crystal; case; theory; remark; shift in bulk-based ionization potential from the bare-slab value (averaged over both surfaces) [eV]
a free-standing (111) film of 5 cation layers cut from polar orthorhombic (Pca21) Hf0.5Zr0.5O2; polar axis c, Hf and Zr in alternate planes, with 1 × (O replaced by N on the positive face and H⁺ added on the negative face) per 45 Å² cell; one-shot HSE06 on r2SCAN+rVV10 orbitals and geometries; "not checked against measurements; sensitive to the arrangement of H"; -0.54
Pca2_1 ZrO2 (101) slab in vacuum (8 cation layers); top and bottom surfaces each with 1 NH replacing oxygen per 37 Å² cell, polar direction c; one-shot HSE06 on r2SCAN+rVV10 orbitals and geometries; "not checked against measurements; it may have no barrier to the lower form; sensitive to the arrangement of H; only metastable"; -0.21